Simulation summary

When monoclinic cadmium mercury zinc sulfide (CdHgZnS3) [C2] is calculated with r2SCAN meta-GGA, the volume per atom is 21.0 Å3/atom.
When a (110)-oriented surface of tetragonal Rh5Pt3 intermetallic [P4/mmm] (5.7 Å thick film) is calculated with r2SCAN meta-GGA, the WF is 5.26 eV.